When C_B in hexagonal boron nitride (at the measured lattice, charge 0, spin 1/2, about C3v symmetry, nucleus: B with 3 N at 1.44 to 1.45 Å, 3.54 Å from the atom with the most spin, mean of 3 alike) is calculated with DD-PBE0 on HSE06 geometries, the isotropic ¹¹B hyperfine coupling a is 0.04 MHz, the axial ¹¹B hyperfine coupling b (A∥ = a + 2b) is 0.52 MHz, the quadrupole coupling eQVzz/h of ¹¹B is 3.73 MHz and the net spin on the atom (in its Voronoi cell) is 0.001 electrons.